Calculated properties

According to HISS, oxygen vacancy with incorporated sulfur near the interface between amorphous Al$_2$O$_3$ and the amorphous In$_3$GaZn$_2$O$_8$ beneath it (0.4 Å deep in a-Al$_2$O$_3$, measured from interface 1) (remark: one site in one model; a metastable level in HSE06; the passivant doesn't stay bonded at the defect; its depth differs with its charge; the same calculation in HSE06 missed its lab check) has a thermodynamic charge-state transition energy (+4/+3) measured from the valence band top of amorphous In$_3$GaZn$_2$O$_8$ of 2.56 eV.